HSE06, on the structure from r2SCAN gives ZrNb₃O₆ in R3̄ a high-frequency dielectric constant (HSE06) of 5.81.